DFT results

At the r²SCAN+U level, triclinic MoVCoO7 (P-1, triclinic) shows an enthalpy of formation of -1.83 eV atom⁻¹.
According to r2SCAN, orthorhombic BaSF (Cmce, orthorhombic) has a ρ_calc of 4.38 g/cc, an energy relative to competing phases of 24 meV/atom and an energy of cohesion of 4.87 eV atom⁻¹.
According to PBE, orthorhombic PtCs2Te2 (Immm, orthorhombic) has a total magnetic moment per atom of 0.00 μB per atom.
According to PET-MAD corrected by r²SCAN, monoclinic HfSrSiO5 (C2/c, monoclinic) (temperature: 1200) has a linear thermal expansivity α averaged over 300–1200 K in molecular dynamics with a DFT-corrected ML force field of 6.5 ppm/°C, a highest minus lowest linear CTE along the crystallographic axes (300 to 1200 K, molecular dynamics with a DFT-corrected force field) of 4.5 ppm/°C and an abs(mean αL) over 300–1200 K of 6.5 ppm/°C.
According to PBE0, LiAl(SO4)2 (P-4) has a computed bandgap energy of 8.50 eV.
According to r2SCAN, tetragonal InNi2Nb2 (P4/mbm, tetragonal) has a shear modulus μ of 57 GPa and a Young's modulus (Y) of 155 GPa.
At the r2SCAN level, trigonal EuLi2N2 (P-3m1, trigonal) shows a shear modulus μ of 66.2 GPa and a Young's modulus (Y) of 162 GPa.
At the r2SCAN level, orthorhombic NiEr2Ge6 (Amm2, orthorhombic) shows a ρ_calc of 8.17 g/cc, an energy relative to competing phases of 18 meV/atom and a N(EF) of 0.22 per eV per atom.